First-principles data

[r²SCAN+rVV10] face-centered cubic Au(111) on tetragonal Ba2OTe(001) (remark: this method failed a lab check: work of separation): ideal work of separation (W_sep) = 0.820 J m⁻²
[r²SCAN+rVV10] rhombohedral Bi(0001) on rhombohedral RbLuO2(10-14) (remark: this method failed a lab check: work of separation): ideal work of separation (W_sep) = 0.344 J m⁻²
[r²SCAN+rVV10] cubic GaSb(110) on hexagonal BaAgSb(10-10): ideal work of separation (W_sep) = 0.463 J m⁻², shortest distance across the interface = 2.54 Å, interface dipole barrier = 0.629 eV
[r²SCAN+rVV10] CrSi2-type TaGe2(0001) on tetragonal VNi3(112): ideal work of separation (W_sep) = 4.49 J m⁻², shortest distance across the interface = 2.36 Å, Φ(TaGe2) − Φ(VNi3) = -0.666 eV
[r²SCAN+rVV10] cubic YZn(100) on face-centered cubic Rh(100): ideal work of separation (W_sep) = 4.51 J m⁻², shortest distance across the interface = 2.38 Å, Φ(YZn) − Φ(Rh) = -0.805 eV
[r²SCAN+rVV10] tetragonal CuGaS2(101) on tetragonal BaO2(110): ideal work of separation (W_sep) = 0.545 J m⁻², shortest distance across the interface = 1.89 Å, interface dipole barrier = 1.69 eV
[r²SCAN+rVV10] tetragonal TeO2(101) on tetragonal LaOCl(001): ideal work of separation (W_sep) = 0.268 J m⁻², shortest distance across the interface = 3.11 Å, interface dipole barrier = -0.210 eV
[r²SCAN+rVV10] perovskite KTaO3(110) on cubic BaSnO3(110), lattice match 2: ideal work of separation (W_sep) = 3.11 J m⁻², shortest distance across the interface = 1.98 Å, interface dipole barrier = 0.335 eV
[r²SCAN+rVV10] B1 MgO(100) on orthorhombic BiInO3(110): ideal work of separation (W_sep) = 0.579 J m⁻², shortest distance across the interface = 2.12 Å, interface dipole barrier = 0.121 eV
[r²SCAN+rVV10] Ni(111) deposited on TiO2(110) (brookite type) (remark: this method failed a lab check: a work of adhesion's change between two substrates): separation work = 1.13 J m⁻², work of adhesion (capped at twice the metal surface energy) = 1.13 J m⁻², contact angle θ = 123 ° [observed: Ni on TiO2: work of adhesion 1.76 J/m² (liquid metal, sessile drop)]
[r²SCAN+rVV10] Im-3m Li(100) on Pm-3n Mo3Ga(100), fit 3: ideal work of separation (W_sep) = 2.21 J m⁻², shortest distance across the interface = 2.57 Å, Φ(Li) − Φ(Mo3Ga) = -1.68 eV
[r²SCAN+rVV10] R-3m Bi2Se3(0001) on I41/amd CaCrO4(101), fit 2: ideal work of separation (W_sep) = 0.290 J m⁻², shortest distance across the interface = 3.01 Å, interface dipole barrier = 0.0205 eV
[r²SCAN+rVV10] I4/m Nb5Se4(110) on Fm-3m HfN(100): ideal work of separation (W_sep) = 1.70 J m⁻², shortest distance across the interface = 2.38 Å, Φ(Nb5Se4) − Φ(HfN) = 1.69 eV
[r²SCAN+rVV10] orthorhombic VB(010) on orthorhombic CrB(010), lattice match 3: ideal work of separation (W_sep) = 8.35 J m⁻², shortest distance across the interface = 2.27 Å, Φ(VB) − Φ(CrB) = 0.0250 eV
[r²SCAN+rVV10] cubic ZnTe(110) on rhombohedral Al2O3(0001): ideal work of separation (W_sep) = 0.519 J m⁻², shortest distance across the interface = 1.94 Å, interface dipole barrier = 0.353 eV
[r²SCAN+rVV10] tetragonal MnO2(101) on tetragonal SrAu2O4(110): ideal work of separation (W_sep) = 2.12 J m⁻², shortest distance across the interface = 1.85 Å, interface dipole barrier = 1.37 eV
[r²SCAN+rVV10] cubic RuAl(110) on D88 Ti5Si3(10-10), lattice match 3: ideal work of separation (W_sep) = 4.80 J m⁻², shortest distance across the interface = 2.32 Å, Φ(RuAl) − Φ(Ti5Si3) = 1.15 eV
[r²SCAN+rVV10] PbFCl-type LaSF(001) on monoclinic Ba2ZnO3(001): ideal work of separation (W_sep) = 0.883 J m⁻², shortest distance across the interface = 2.19 Å, interface dipole barrier = 2.47 eV
[r²SCAN+rVV10] orthorhombic ZrGe2(010) on hexagonal Ho(10-10): ideal work of separation (W_sep) = 3.49 J m⁻², shortest distance across the interface = 2.83 Å, Φ(ZrGe2) − Φ(Ho) = 1.50 eV
[r²SCAN+rVV10] I-42d MgGeP2(001) on Pm-3m KZnF3(100): ideal work of separation (W_sep) = 1.09 J m⁻², shortest distance across the interface = 1.92 Å, interface dipole barrier = 0.366 eV
[r²SCAN+rVV10] P-4m2 Si3Ge(210) [diamond structure (310)] on Pm-3m KMgF3(100), fit 3: ideal work of separation (W_sep) = 0.351 J m⁻², shortest distance across the interface = 1.76 Å, interface dipole barrier = 1.43 eV
[r²SCAN+rVV10] Pm-3m HfIr3(100) on Fm-3m PbSe(100) (remark: this method failed a lab check: work of separation): ideal work of separation (W_sep) = 2.33 J m⁻²
[r²SCAN+rVV10] cubic CuCl(110) on tetragonal MgF2(110): ideal work of separation (W_sep) = 0.230 J m⁻², shortest distance across the interface = 2.18 Å, interface dipole barrier = -0.0702 eV
[r²SCAN+rVV10] hexagonal Zr(0001) on hexagonal Ru(0001), lattice match 2: ideal work of separation (W_sep) = 5.09 J m⁻², shortest distance across the interface = 2.47 Å, Φ(Zr) − Φ(Ru) = -0.758 eV